Calculated properties

Formula & Space group & Case & Theory & Remark & Result & lab value \\
\hline
tetragonal NdGaSi(1 1 2) surface & I41md & - & r2SCAN meta-GGA & on the Si side of (112), next to Ga, Nd and Si & energy of H2's fragments side by side in r2SCAN -0.56 eV & - \\
monoclinic Ag16Be8Sn8OTe32 & Cm & spin polarization neglected & r²SCAN+rVV10 & - & density 5.95 g/cm³; cohesive energy 3.15 eV/atom; states at Fermi level 0.294 per eV per atom & - \\
monoclinic CaGeO3 & P21/c & - & r2SCAN meta-GGA & - & density 3.96 g/cm³; energy above competing phases 40 meV/atom; cohesive energy 5.39 eV/atom & CaGeO3 (perovskite, Pnma): density = 5.17 g/cm³ \\
tetragonal MoBe4Cd3Sn8P16 & I-4 & - & r2SCAN meta-GGA & - & volume 22.4 Å³ per atom & - \\
tetragonal YMg7Ni16O32 & I-42m & - & r²SCAN+U & the magnetic order is undecided & magnetic moment 0.30 μB per atom & - \\
rhombohedral Ca2Mg2Al15(01-12) surface & R-3m & - & r2SCAN meta-GGA & - & surface energy 0.77 J/m² & - \\
rhombohedral La6MoO12 & R-3 & - & r²SCAN+rVV10 & - & shear modulus 54 GPa; Young's modulus 144 GPa & - \\
orthorhombic TlO(OH) & Pnma & - & r2SCAN meta-GGA & - & electronic permittivity by r2SCAN 5.49 & - \\
rhombohedral Tl6WO12 & R-3 & - & r²SCAN+rVV10 & - & bulk modulus 146 GPa & - \\
Cu11In9 & P2/m & (001) surface & r2SCAN meta-GGA & - & surface energy 0.96 J/m² & - \\
triclinic Sr3Ga3N5 & P-1 & - & r2SCAN meta-GGA & - & magnetic moment 0.00 μB per atom & - \\
tetragonal HgZn3Te4 & I-42m & - & DD-r²SCANH with spin-orbit coupling & - & calculated band gap 1.48 eV & - \\
triclinic K2SrNb5SbCl18 & P1 & - & HSE06 hybrid DFT & - & volume 28.4 Å³ per atom & - \\
TlP5 & Pmc21 & - & r2SCAN meta-GGA & - & density 4.18 g/cm³; energy above competing phases -13 meV/atom; cohesive energy 3.24 eV/atom & - \\
tetragonal Sm5Ga2Bi & I4/mcm & - & r2SCAN meta-GGA & - & density 8.00 g/cm³; energy above competing phases 4 meV/atom; states at Fermi level 0.84 per eV per atom & - \\
Mg4Sb2O9 & P-3c1 & - & HSE06 hybrid DFT & - & calculated band gap 4.93 eV & - \\
Nd3WO6(BO3) & P63 & - & r2SCAN meta-GGA & - & electronic permittivity by r2SCAN 4.15 & - \\
YMoN3 & C2/c & - & r2SCAN meta-GGA & - & formation energy -1.12 eV per atom & - \\
Nb48Si15As & P1 & - & r2SCAN meta-GGA & - & magnetic moment 0.00 μB per atom & - \\
cubic Ba2NiWO6 & Fm-3m & - & r2SCAN meta-GGA & - & bulk modulus 145 GPa & - \\
Nb2W3Mo4 & I4/mmm & (112) surface & r2SCAN meta-GGA & - & surface energy 3.22 J/m² & - \\
orthorhombic AgInTeSe(0 1 2) surface & I212121 & - & r2SCAN meta-GGA & - & adsorption energy of whole CH4 in r2SCAN -0.09 eV & - \\
ilmenite-type ZnTiO3 & R-3 & Cu on Zn's site & r²SCAN, against HSE06's band edges & - & defect's donor level, below the conduction-band bottom 3.15 eV; defect's acceptor level, above the valence-band top 2.81 eV; defect's deepest level, from the nearer band edge 1.96 eV & - \\
hexagonal NaBC & P63/mmc & - & r²SCAN+rVV10 & - & shear modulus 121 GPa; Young's modulus 285 GPa & - \\
orthorhombic CaCoC2(1 0 2) surface & Amm2 & - & r2SCAN meta-GGA & - & surface energy 1.20 J/m² & - \\
rock-salt TiC & Fm-3m & - & DFT-LDA & - & formation energy -0.93 eV per atom & formation enthalpy = -184.5 kJ/mol (298 K) \\
tetragonal Hf2TiSi2 & P4/mbm & - & r2SCAN meta-GGA & - & bulk modulus 151 GPa & - \\
triclinic TiBe8Si7As4P12 & P1 & - & an optimally tuned hybrid (PBE-based) & - & tuned share of exact exchange at short range 17.2 %; spread of the Wannier function that it's tuned on 2.89 Å² & - \\
tetragonal Mo5B3(0 0 1) surface & I4/mcm & - & r2SCAN meta-GGA & - & surface energy 3.03 J/m² & - \\
CaAu2 & Imma & (121) surface & r2SCAN meta-GGA & - & work function 3.54 eV & - \\
orthorhombic Nd5AgTe4 & Immm & - & r²SCAN+rVV10 & - & density 7.11 g/cm³; energy above competing phases 25 meV/atom; states at Fermi level 0.49 per eV per atom & - \\
Mn3Sn2Ge & P6/mmm & - & r2SCAN meta-GGA & - & density 7.29 g/cm³; energy above competing phases 91 meV/atom; cohesive energy 3.37 eV/atom; states at Fermi level 0.38 per eV per atom & - \\